Simulation summary

We ran rev-vdW-DF2 on the surface reaction CH(ad) → C(ad) + H(ad) on Ir(111) with coadsorbed nitrogen at 3.9 atoms/nm² (in-plane cell area 1.03 nm²) (remark: this method missed its lab check on clean surfaces' barriers) and found that its activation barrier relative to the adsorbed reactant is 1.28 eV, its reverse activation barrier from the separately adsorbed products is 0.55 eV and its change in transition-state energy from the clean surface, with both energies relative to the gas is 0.62 eV.

When aniline adsorbed on hydroxylated α-Al2O3(0001), with 5.1 terminal OH and 5.1 bridging OH per nm² (coverage 0.73 per nm², intact) is calculated with r²SCAN+rVV10 (remark: at best metastable, as a reacted form is lower in r2SCAN+rVV10; a bond of the surface opens), the surface preparation energy (distortion to the adsorption geometry) is 1.19 eV, the adsorbate distortion energy is 0.27 eV, the interaction energy between the deformed adsorbate and the deformed surface is -2.66 eV and the Ec^nl contribution to E_ads is -0.45 eV.

When the reaction O-SiMe2Cl* + NH3 → O-SiMe2(NH2)* + HCl (co-reactant's ligand exchange; following O-H* + SiMe2Cl2 → O-SiMe2Cl* + HCl; the grafted Si is bonded to one O of the surface) on α-cristobalite SiO2(101) with 4.9 single silanols per nm² (1.63 nm² cell) is calculated with HSE06-D3(BJ)//r²SCAN+rVV10 (remark: r2SCAN+rVV10 missed its lab check on barriers; a higher saddle may lie on the way), the transition-state energy above the adsorbed reactants is 0.86 eV, the barrier height measured from the separated reactants is 0.16 eV, the Ea,rev from an intermediate is 0.71 eV and the maximum rise in energy from any state to a later one on the full reaction and desorption profile is 1.08 eV.

We ran r²SCAN+rVV10 on a shorted capacitor of polar (Pca21) Hf0.5Zr0.5O2 (001) between RuAl(110) electrodes (8 cation planes thick, ordered alloy, CsCl-type RuAl strained to fit the film, abrupt single-domain model, polarization counted from cubic fluorite, with 1 O removed for each outermost cation at its top interface, polarized toward the top interface, at the interface that the polarization points away from) (remark: not checked against measurements) and found that its number of contacts from film Zr to electrode Al, normalized by interface area is 3.8 per nm², its minimum distance between Zr in the film and Al in the electrode is 2.92 Å, its average Zr–Al contact length (Zr in the film, Al in the electrode) is 3.15 Å, its number of contacts from film Hf to electrode Al, normalized by interface area is 5.0 per nm², its minimum distance between Hf in the film and Al in the electrode is 3.06 Å and its average Hf–Al contact length (Hf in the film, Al in the electrode) is 3.22 Å.

When heavily Zn-doped Si3Ge (P-4m2) with 2.08% substitution on the Si sublattice (7.5×10²⁰ cm⁻³) (ordered alloy, charge-neutral dopants repeated periodically, Si_2Ge_2-coordinated site, cell at the pristine-host r2SCAN lattice, site symmetry mm2 (C2v), spin-orbit omitted) is calculated with DFT-r2SCAN (remark: not checked against measurements; another form is close in energy, and other methods may prefer it), the valence-band shift ΔEv relative to the undoped crystal, aligned at the host cores is 0.237 eV, the valence-band-edge spectral weight after doping is 86 %, the Zn character of the VBM is 5.6 %, the conduction-band shift ΔEc relative to the undoped crystal, aligned at the host cores is 0.081 eV, the spectral weight retained by the conduction band edge is 97 % and the projection of the CBM state onto Zn is 1.1 %.

When extra O atom at an interstitial site near the amorphous HfO2/amorphous In3GaZn2O8 interface (d = 4.3 Å from interface 2 (a-In3GaZn2O8 side), In_1O_2 neighbour shell at q = +2, In_3Zn_1 at q = -2) is calculated with DFT-HSE06 (remark: one site in one model; shallow levels aren't counted; includes a wider rearrangement of the stack; its depth differs with its charge), the equilibrium trap charge state with EF at Ev of a-In3GaZn2O8 is 2 e and the equilibrium defect charge in the n-type limit, EF = EC of amorphous In3GaZn2O8 is -2 e.

When an O atom (bonded to 4 Zn; 3.91 Å from the defect) at interstitial H (charge -1; as a hydroxyl; nearest metals Zn at 2.2 Å, Zn at 2.2 Å, Zn at 2.6 Å, In at 2.7 Å and In at 2.9 Å) in a-In-Zn-O (cation ratio In:Zn = 1:2) is calculated with DFT-r2SCAN (remark: not checked against measurements; a learned potential made the glass; it may ionize in a larger cell; metals trap two of the electrons, and in HSE06 such forms are almost never as stable as charge +1; without the cell's charged background, about 0.2 eV higher per unit of positive charge; with the core hole its sign may differ), the initial-state contribution to the O 1s binding energy shift from the average over O atoms in the defect-free film is -0.08 eV and the O 1s binding energy shift in the initial-state approximation, relative to the same atom without the defect is 0.12 eV.

We ran rev-vdW-DF2 on SiHI2 adsorbed on Si-terminated tetragonal WSi2(112) precovered with 4.0 N(CH3)2 per nm² (in-plane cell area 1.24 nm²) and found that its minimum Si(ads)-Si(surf) bond distance is 2.38 Å, its maximum I-Si bond length within the adsorbate is 2.54 Å and its Si-H bond length of the adsorbed species is 1.49 Å.

We ran r²SCAN+rVV10 on a single Pd adatom at a close-packed step of Pt(100) (remark: the program warned about an electronic state) and found that its distance to the closest Pt atom at the foot of the step is 2.63 Å, its Bader atomic charge at the step foot is 0.14 e and its absolute Hirshfeld spin moment at the foot of the step is 0.00 Bohr magnetons.

We ran RPBE//rev-vdW-DF2 on the reaction Si3H8* → SiH3SiH2* + SiH3* on Ni/Si-terminated NiSi(111) precovered with 1.9 dmap per nm² (1.54 nm² cell, dmap: 1-dimethylamino-2-propoxide) (remark: the layer has a lower arrangement that the search missed; getting through the layer probably has a higher barrier; only an estimate, as no saddle converged) and found that its reverse activation barrier from the separately adsorbed products is 2.22 eV and its Ea,app (from the gas-phase reactant) is 1.66 eV.

When the reaction Ni(iPr-dad)2* → Ni(CH3CH(CH3)NCHCHNC(CH3)CH3)(iPr-dad)* + H* on Al/Ni-terminated NiAl(110) precovered with 8.5 H per nm² (1.64 nm² cell, iPr-dad: 1,4-diisopropyl-1,4-diazabutadiene) is calculated with optB88-vdW//rev-vdW-DF2 (remark: the same calculation in rev-vdW-DF2 missed its lab check on clean surfaces' barriers; any barrier to entering the layer is left out), the Ea,app (from the gas-phase reactant) is -0.44 eV.

When the band of the Hf-O stretch of O bonded to Hf and Mo (mixed with the Mo-O stretch of OH bonded to Hf and Mo; Hf-O stretch of OH bonded to Hf and Mo; the higher in wavenumber of 2 such; one mode per cell) at the reacting site after the step O-H* + MoO2Cl2 → O-MoO2Cl* + HCl on a-HfO2 with 6.7 surface OH sites per nm² (in-plane cell area of 1.2 nm²) is calculated with DFT-PBEsol (remark: not checked against measurements; one small patch, and a learned potential made the glass; the product may have lower forms; rough, from few k-points), the total in-plane IR intensity per cell (both components added) is 210 km/mol.

We ran r²SCAN+rVV10 on a short-circuited SrMoO3(001)/wurtzite GaN(0001)/SrMoO3(001) capacitor with MoO2-terminated electrodes (8 cation planes thick, cubic perovskite SrMoO3 strained to fit the film, abrupt single-domain model, planes counted from the interface that the polarization points away from) (remark: not checked against measurements) and found that its layer-resolved out-of-plane cation–anion polar shift (cation layer 1) is 0.62 Å, its layer-resolved out-of-plane cation–anion polar shift (cation layer 2) is 0.61 Å, its layer-resolved out-of-plane cation–anion polar shift (cation layer 3) is 0.62 Å, its layer-resolved out-of-plane cation–anion polar shift (cation layer 4) is 0.62 Å, its layer-resolved out-of-plane cation–anion polar shift (cation layer 5) is 0.62 Å and its layer-resolved out-of-plane cation–anion polar shift (cation layer 6) is 0.62 Å.

When the gas-phase oxidative addition Rh(C2H4)2(acac) + HI -> RhH(C2H4)2(acac)I (acac = acetylacetonate) (acac: acetylacetonate) is calculated with PW6B95-D3(BJ)//ωB97X-D3(BJ) (remark: the same calculation in ωB97M-V missed its lab check on activation energies; part of the path wasn't followed, so the barrier may be higher), the activation enthalpy at 298 K relative to the separated reactants on the singlet surface is 7.7 kJ/mol.

We ran ωB97X-D3(BJ) on the product complex (PC) for the ligand exchange In(CH3)3(g) + BBr3(g) → In(CH3)2Br(g) + BBr2CH3(g) (in the singlet electronic state) and found that its d(B–C) for the bond formed by the reaction is 1.58 Å and its Mayer bond order of the new B–C bond made by the reaction is 1.28.

When substitutional P on Ru sites at the RuAl(110)/TiN(111) interface (Ti-terminated TiN) (Ru replaced by a solute atom 1.5 Å from the interface, coverage one solute per 1.64 nm², 13 and 21 surface cells matched, relative rotation 11.3°, TiN strained 1.7% and -1.2%) is calculated with DFT-r2SCAN (remark: not checked against measurements; an idealized interface, with no sites tried inside the TiN; the solute has traded sites with a host atom; the solute relaxes over 1 Å off that site), the solute binding energy relative to a substitutional site in bulk RuAl, negative if bound is -0.79 eV.

We ran HSE06 (partly with r²SCAN force constants) + T-matrix and Boltzmann transport on an As interstitial defect (As_{i}) in β-Ga2O3 (q = +5, without phonon-carrier scattering, orientational average) (remark: the same calculation in r2SCAN missed its lab check on dopants that give free carriers; the defect's scattering is probably a little low) and found that its lattice heat conductivity for 1 × 10¹⁷ defects per cubic centimetre at 300 K is 16.2 W m⁻¹ K⁻¹, its lattice thermal conductivity κL (300 K, 1e18 defects/cm³) is 16.1 W m⁻¹ K⁻¹, its κL at 300 K with 1 × 10¹⁹ defects/cm³ is 14.9 W m⁻¹ K⁻¹, its lattice thermal conductivity at 300 K for a defect concentration of 1 × 10²⁰ cm⁻³ is 10.1 W m⁻¹ K⁻¹ and its lattice thermal conductivity at 300 K for a defect concentration of 1 × 10²¹ cm⁻³ is 4.98 W m⁻¹ K⁻¹.

When an excess carbon atom in a-W4N (avg. over cells, w/o ZPE) is calculated with RPBE on rescaled r²SCAN geometries (remark: not checked against measurements; the glass itself settled at a site, which makes this unsure; a cell of the glass isn't fully settled; the settled glass's own saddles weren't calculated, which makes the barrier unsure; a most stable site has a host atom moved to another place, and a lower one may have been missed; for H in metallic glasses such barriers are mostly above the measured ones; a learned potential made the glass), the activation energy for diffusion is 2.26 eV.

When Lu2Ni2Al (Immm) ((100) top surface, current along [010], single crystal with fully diffuse surfaces) is calculated with r²SCAN + a Boltzmann size-effect model (remark: not checked against measurements; its bulk resistivity comes from a calculation that missed its lab check), the film resistivity ρ at t = 5 nm, T = 295 K is 79.7 uOhm cm, the film resistivity ρ at t = 10 nm, T = 295 K is 63.7 uOhm cm and the film resistivity ρ at t = 20 nm, T = 295 K is 54.1 uOhm cm.

We ran DFT-r2SCAN on an O atom (bonded to 1 In and 2 Ga; 3.01 Å from the defect) at an O vacancy (charge 0; the missing O was bonded to 3 Ga; nearest metals Ga at 1.5 Å, Ga at 1.6 Å, Ga at 2.4 Å, In at 3.4 Å and Ga at 3.4 Å) in a-In-Ga-O (cation ratio In:Ga = 1:1) (remark: not checked against measurements; a learned potential made the glass; with the core hole its sign may differ) and found that its initial-state contribution to the O 1s binding energy shift from the average over O atoms in the defect-free film is 0.30 eV and its O 1s binding energy shift in the initial-state approximation, relative to the same atom without the defect is -0.20 eV.

We ran PBEsol on r²SCAN geometries on interstitial Ir diffusion in RhSi (Pnma, no. 62) (cell setting with b < a < c) (remark: not checked against measurements) and found that its diffusion barrier along [010] is 1.25 eV, its migration barrier in all three dimensions is 2.52 eV, its transition-state solution energy of Ir, highest saddle, vs. elemental bulk Ir is 4.31 eV, its energy cost of the true interstitial over the most stable form, where it replaces a host atom on its site is 0.32 eV and its activation energy for migration as a true interstitial, with no stop on a host atom's site is 1.96 eV.

We ran HSE06 (relaxed in HSE06) on oxygen vacancy in amorphous In–Ga–O (In:Ga = 1:2) (averaged over sites) (remark: a learned potential made the glass; not checked against measurements; the RPA puts such levels lower in energy; some of its traps are shallow in r2SCAN, and may ionise in a larger cell) and found that its (2+/0) level's depth below the conduction band minimum is 0.02 eV and its CTL (+2/0) depth from the CBM, including any downhill hop at each charge is -0.12 eV.

We ran DFT-r2SCAN on a single F-for-O substitution in amorphous-phase InGaZnO4 (for EF at the conduction band minimum and ½F2 and ½O2 reservoirs, at the oxygen site formerly bound to gallium at 1.89 and 1.89 Å and indium at 2.20 Å) (remark: a learned potential made the glass; not checked against measurements; one site in one model; includes a lasting rearrangement of the glass) and found that its E^f (q = +1) is -1.29 eV.

When an Au atom occupying an Ti site in amorphous Ru50Ti50 (averaged over sites) is calculated with PBEsol on r²SCAN geometries (remark: not checked against measurements; a learned potential made the glass; only 1 site gave a value; sites were chosen for an easy hop of the host's atom), the binding energy of the solute–V_Ti pair at neighbouring sites (positive = bound) is 0.15 eV and the energy barrier for hopping into an adjacent Ti vacancy is 0.95 eV.